Calculated properties

YRuIn$_{5}$ (space group No. 123), neutral yttrium self-interstitial, 28-atom cell, from the pure elements / vdW-DF3-opt1 (remark: doubtful: it includes the strain energy of another functional's geometry) / formation energy E$_{f}$: -0.5 eV
Y$_{3}$IrAl$_{3}$SnGe (space group No. 143), neutral carbon at an interstitial site, 27-atom cell, from the pure elements / GGA-PBEsol / formation energy E$_{f}$: 1.5 eV
GeSi$_{13}$ (space group No. 1), neutral missing silicon atom (site 3 of 7), 42-atom cell, Ge-rich / MACE-MPA-0 (machine-learned potential) / formation energy E$_{f}$: 2.4 eV
ordered Ga$_{0.5}$Al$_{0.5}$P (space group No. 156), neutral missing aluminum atom, 36-atom cell, from the pure elements / PET-OMat-S (machine-learned potential) / formation energy E$_{f}$: 5.0 eV